DFT results

formula  space group  case  functional  remark  net magnetic moment [μB per atom]
wurtzite MnTe  -  (11-20) face, d_slab = 4.4 Å  DFT-PBEsol  not the ground state  2.50
BaMnP2S8  P-3  (10-10) face, d_slab = 10.0 Å  r2SCAN+rVV10  -  0.25
FeCo3Pd3 intermetallic  Imm2  -  DFT (LDA)  -  1.28
VIr2Te3Se3  Cm  -  N12  -  0.15